Calculated properties

When CdAl<sub>2</sub>O<sub>4</sub> (cadmium aluminum oxide) (Pnma) is calculated with HSE06 hybrid DFT, the calculated minimum direct band gap is 4.45 eV and the calculated SOC-corrected band gap is 4.44 eV.